Simulation summary

## SrNi2Cu3 (Cmcm)
r²SCAN results
Sr-site Vzz: -6.35 ×10²¹ V/m²
ηQ(Sr): 0.21
Sr NQCC (absolute value): 46.8 MHz
highest zero-field quadrupole resonance frequency of the Sr nuclei: 7.77 MHz
Ni-site Vzz: -0.50 ×10²¹ V/m²
ηQ(Ni): 0.53